Within r2SCAN, Mg<sub>8</sub>Co<sub>3</sub>Cu<sub>5</sub>Sb<sub>8</sub> (R3m, rhombohedral) is found to have a B<sub>0</sub> of 72 GPa.